{"compound": "HoYRu2B4", "space_group": "Amm2", "method": "r²SCAN", "enthalpy of formation [eV per atom]": -0.42}
{"compound": "InBi3", "space_group": "Pm-3m", "method": "r²SCAN+rVV10", "enthalpy of formation [eV per atom]": 0.14}
{"compound": "wurtzite-derived magnesium germanium nitride", "method": "r²SCAN", "enthalpy of formation [eV per atom]": -0.73}
{"compound": "MgTi(BO3)2", "space_group": "R-3", "method": "r²SCAN+U", "enthalpy of formation [eV per atom]": -2.97}
{"compound": "Ag2ZnSnS4", "space_group": "C2221", "method": "r²SCAN", "enthalpy of formation [eV per atom]": -0.45}
{"compound": "BaScHfSbSe6", "space_group": "Pc", "method": "HSEsol", "enthalpy of formation [eV per atom]": -1.44}
{"compound": "Sc3MgB8", "space_group": "P6/mmm", "method": "r²SCAN", "enthalpy of formation [eV per atom]": -0.72}
{"compound": "MgHf2CoNi2Sb2As", "space_group": "P3m1", "method": "r²SCAN", "enthalpy of formation [eV per atom]": -0.67}
{"compound": "Sc2ZrTe2", "space_group": "I4/mmm", "method": "r²SCAN", "enthalpy of formation [eV per atom]": -0.92}
{"compound": "LiNb5C4O2", "space_group": "P-3m1", "method": "r²SCAN", "enthalpy of formation [eV per atom]": -1.23}
{"compound": "Gd9Ti6TaO28", "space_group": "P1", "method": "r²SCAN", "enthalpy of formation [eV per atom]": -3.58}
{"compound": "samarium disulfide (SmS2)", "space_group": "Immm", "method": "r²SCAN", "enthalpy of formation [eV per atom]": -2.00}
{"compound": "Rb2CdGe", "space_group": "Cmcm", "method": "r²SCAN", "enthalpy of formation [eV per atom]": -0.19}
{"compound": "Mg6AuAl3", "space_group": "P63mc", "method": "GGA-PBEsol", "enthalpy of formation [eV per atom]": -0.10}
{"compound": "Si3H4", "space_group": "P2_1", "system": "no spin", "method": "r²SCAN", "enthalpy of formation [eV per atom]": 0.04}
{"compound": "LiHfS2", "space_group": "P6_3/mmc", "method": "rev-vdW-DF2", "enthalpy of formation [eV per atom]": -1.61}